DFT results

formula	space group	system	theory	remark	result
ordered Mg<sub>0.5</sub>Zn<sub>0.5</sub>O	P3m1	ordered P3m1 structure with 33% unlike-atom pairs	rigid-ion Morse (force field)	-	volume 11.9 Å³ per atom
PdAuBi8	C222	-2.25% uniaxial strain along [010]	DFT (PBEsol)	-	lattice constant a 6.696 Å; lattice constant b 12.39 Å; lattice constant c 6.761 Å; density 11.69 g/cm³; mean distance to the nearest neighbour 2.913 Å; shortest distance from Bi to its first shell of neighbours 2.889 Å
FePtNi<sub>6</sub>	P4/mmm	-	PET-OMat-S (machine-learned potential)	-	bulk modulus 193 GPa
Ta<sub>3</sub>TiSi<sub>8</sub>	C222	[010] axis strained uniaxially by +1.2%	MACE-MPA-0 (machine-learned potential)	-	volume 14.5 Å³ per atom
Cs<sub>3</sub>As<sub>5</sub>O<sub>9</sub>	P31m	-	HSE06@PBE	-	calculated band gap 4.27 eV
layered perovskite Sr2MoO4	I4/mmm	on the lattice of Sr2SnO4	DFT (PBE)	-	magnetic moment 0.21 μB per atom
Hf2W3N5	I4/mmm	-	DFT-LDA	doubtful	density of states within about 0.2 eV of the Fermi level 0.373 states/eV per atom
Mg2Zn3O5	Cm	-2.4% biaxial strain in the (001) plane	DFT (PBEsol)	-	electron effective mass 0.24 electron masses
HfSc<sub>3</sub>N<sub>4</sub>	Pm-3m	-	DFT (PBE)	-	density of states within about 0.2 eV of the Fermi level 0.149 states/eV per atom
ordered Hf<sub>0.6</sub>Zr<sub>0.4</sub>C	C2/m	[001] axis strained uniaxially by +1.6%	DFT (PBE)	-	lattice constant a 10.97 Å; lattice constant b 3.295 Å; lattice constant c 8.221 Å; density 10.04 g/cm³; mean distance to the nearest neighbour 2.335 Å; shortest distance from C to its first shell of neighbours 2.332 Å
Bi<sub>2</sub>SeTe<sub>2</sub>	-	2D form	r2SCAN meta-GGA	doubtful	electron affinity 4.87 eV
FePtPdNi	Cmmm	+1.5% biaxial strain in the (001) plane	DFT (PBE)	-	longest distance from Ni to its first shell of neighbours 2.861 Å; strain normal to the (001) plane -1.098 %